DFT-PBEsol predicts that B2 iron rhodium(110) (#221) (8.4 Å slab) has a specific surface energy of 2.2 J m⁻².

DFT-PBE predicts that a (0001) film of aluminum (~12 Å thick) (remark: doubtful) has an average DOS within approximately ±0.2 eV of the Fermi level of 0.438 states/eV per atom.

HSE06@PBE predicts that the (100) surface of Cd3SeS2 (Imm2) (10.4 Å film) has a calculated band gap E_g of 2.3 eV.

Experimentally, Tl (hcp, P63/mmc) has a work function of 3.7 eV. WC predicts that hcp thallium(11-20) (5.2 Å slab) has a WF of 3.8 eV.